| Crystal | Symmetry | System | Method | Remark | Result |
|---|---|---|---|---|---|
| rubidium borohydride (RbBH4) | - | (001) film, film thickness ~10 Å, plane indexed on the ordered lattice, F replacing the outermost H atoms | optB88-vdW | - | electron affinity 0.77 eV |
| (110) VTiC2 surface | P4/mmm | 16.8 Å slab | LDA | - | density of states within about 0.2 eV of the Fermi level 0.376 states/eV per atom |
| TaNbC2 | R-3m | neutral C vacancy, 28-atom cell, from the pure elements | PBE | doubtful: it includes the strain energy of another functional's geometry | formation energy 0.33 eV |
| HfSSe | P3m1 | - | PBE+D3(BJ) | - | lattice constant a 3.656 Å; lattice constant c 5.925 Å |
| NiCoTiSi6 | P3m1 | Ru_Co, 1-in-4 replacement | r²SCAN | - | substitution energy 0.67 eV |
| ZnCd2Se3 | I-4m2 | - | PBE+D3(BJ) | doubtful: it includes the strain energy of another functional's geometry | formation energy -0.54 eV/atom |
| HfSiO4 | F-43m | (110) surface, 8.7 Å film | PBE | - | ionization potential 5.83 eV |
| (110) WAg4O4 surface | I4/mmm | 9.9 Å slab | LDA | - | ionization potential 5.08 eV |